First-principles data

transition-state theory on r2SCAN+rVV10 run on isolated Mo adatom on Cu(111) whose top layer contains Ag at a fraction of 1/4 (remark: not checked against measurements; the added element's arrangement is assumed) finished: surface-diffusion hop rate per path, lowest-barrier direction, 25 °C = 3.2e+06 s⁻¹, surface-diffusion hop rate per path, lowest-barrier direction, 100 °C = 4.7e+07 s⁻¹, surface-diffusion hop rate per path, lowest-barrier direction, 250 °C = 1e+09 s⁻¹, surface-diffusion hop rate per path, lowest-barrier direction, 400 °C = 5.6e+09 s⁻¹
RPBE//rev-vdW-DF2 run on θ-CuAl2(001), Al-terminated: cyclo[CH2CH2CH2CH2CH2]* → cyclo[CH2CH2CH2CH2CH]* + H* finished: apparent activation energy relative to the gas-phase reactant = 1.63 eV
r²SCAN run on PbS (Fm-3m), slip by 1/6[-1-12] on (111) finished: magnitude of the slip displacement vector = 2.439 Å
r2SCAN+rVV10//rev-vdW-DF2 run on the reaction CH2C(O)O* → CH2* + CO2* on Mo(111) (remark: not checked against measurements) finished: ΔE of reaction with adsorbates at infinite separation = 0.33 eV
HSE06 run on ordered Ge0.25Si0.75 (P-4m2, no. 115), O incorporated on the Ge sublattice, chemically ordered alloy finished: nearest-neighbor O-Si distance (charge state 0) = 1.68 Å, off-center distance of the O dopant, charge state 0 = 1.17 Å, nearest-neighbor O-Si distance (charge state -1) = 1.68 Å, off-center distance of the O dopant, charge state -1 = 1.24 Å
RPBE//rev-vdW-DF2 run on elementary step Rh(CH2CHCH)(CO)2* → Rh(CO)2* + CH2CHCH* on RhAl(110) with mixed Al/Rh termination (remark: the saddle has no imaginary mode on a rigid slab) finished: activation barrier relative to the adsorbed reactant = 0.64 eV
LAK on r2SCAN geometries run on amorphous In-Ga-Zn oxide (In:Ga:Zn = 3:1:2), O atom (bonded to 3 In and 1 Zn; 3.05 Å from the defect) at an O vacancy (charge 0; the missing O was bonded to 3 In; nearest metals In at 1.3 Å, In at 1.9 Å, In at 2.6 Å, In at 3.6 Å and Zn at 3.8 Å) (remark: such values missed their lab check; a learned potential made the glass) finished: oxygen-17 quadrupolar coupling C_Q = -1.48 MHz
ωB97X-D3(BJ) run on product complex of the gas-phase protolysis Rh(CH2CHCH2)3 + CH3CH(CH3)OH → Rh(CH3CH(CH3)O)(CH2CHCH2)2 + CH3CHCH2, total electron spin 0 finished: H-C internuclear distance for the bond formed in going from reactants to products = 1.10 Å, H-C Mayer bond order (bond formed by the reaction) = 0.94
r²SCAN run on Al at the Σ3 symmetric tilt boundary with (111) boundary plane and [1-10] tilt axis in fcc Ir, on an Ir site in the boundary plane, one solute per 0.77 nm² (remark: this method missed its lab check) finished: solute segregation energy, referenced to a substitutional site in bulk Ir (negative values favour segregation) = -0.15 eV
LAK on r2SCAN geometries run on amorphous InGaZnO4 (cooled at 270 K/ps), H on metal at interstitial H (charge -1) (remark: such values missed their lab check, which had only other elements; a learned potential made the glass; some sites aren't minima in HSE06; some sites include a lasting rearrangement of the glass; most sites probably have a lower form) finished: absolute ²H quadrupole coupling constant C_Q, averaged over 32 sites = 0.068 MHz, ²H nuclear quadrupole coupling constant C_Q (absolute value, minimum over 32 sites) = 0.035 MHz, ²H C_Q magnitude (max. of 32 sites) = 0.096 MHz, 1σ width of the distribution of ²H quadrupolar coupling (C_Q) magnitudes over 32 sites = 0.015 MHz, size of the quadrupole coupling C_Q of ²H (mean over the 5 sites where it's bonded to 1 Ga) = 0.079 MHz, size of the quadrupole coupling C_Q of ²H (mean over the 11 sites where it's bonded to 1 In and 1 Zn) = 0.076 MHz
LAK run on alpha-AlLuB4, r2SCAN cell and atomic positions, with b > a > c finished: Fermi velocity averaged over the Fermi surface = 8.15 ×10⁵ m/s
transition-state theory on r2SCAN+rVV10 run on amorphous Si3N4, surface groups: 4.3 NH2/nm² + 4.3 NH/nm², reaction N-H* + PCl3 → N-PCl2* + HCl, at a gas pressure of 10 Pa, in a 1.16 nm² simulation cell (remark: this method missed its lab check on sticking probabilities; its edge-sharing tetrahedra may be unusually reactive; one patch of a glass that a learned potential made; the adsorbed molecule has a nearly broken bond; the slab has a lower form) finished: Arrhenius parameter Ea for the rate constant from the adsorbed state at 250 °C = 0.37 eV, base-10 logarithm of the Arrhenius A factor for reaction from the adsorbed precursor state in s⁻¹ at 250 °C = 12.4, log10 of the forward rate constant from the adsorbed state (s⁻¹) at 250 °C = 8.8
r2SCAN+rVV10 run on monoclinic P21/c ZrO2 with 3.12% cation-site Ba doping and 1.56% of O sites vacant for charge compensation, lattice-matched to the polar phase's (001) plane under -1% biaxial strain, own minimum-energy orientation, cation disorder from a single Zr31BaO63 SQS (remark: not checked against measurements) finished: calculated bandgap (counting any defect levels) = 4.23 eV
transition-state theory on RPBE with r2SCAN+rVV10's prefactor run on isolated Au adatom on Ru(0001) (remark: the same calculation in r2SCAN+rVV10 missed its lab check on barriers) finished: surface-diffusion hop rate per path, lowest-barrier direction, 25 °C = 3.2e+10 s⁻¹
HSE06 on r2SCAN geometries run on amorphous multicomponent oxide with In, Ga and Zn cations in a mole ratio of 1:3:2, Ga atom (bonded to 4 O; 3.70 Å from the defect) at an O vacancy (charge 0; the missing O was bonded to 1 In, 1 Ga and 2 Zn; nearest metals Ga at 1.5 Å, Zn at 1.5 Å, Zn at 2.3 Å, In at 2.7 Å and Ga at 3.4 Å) (remark: such values missed their lab check; a learned potential made the glass) finished: ⁷¹Ga NMR quadrupolar coupling parameter C_Q = -9.5 MHz
PBE0-D3(BJ)//ωB97X-D3(BJ) run on gas-phase ion-pair formation e⁻ + Zr(SiMe3)Cl3 → Zr(SiMe3)Cl2⁺ (rearranged) + Cl⁻ + e⁻ (remark: not checked against measurements) finished: thermodynamic threshold energy at 0 K = 7.84 eV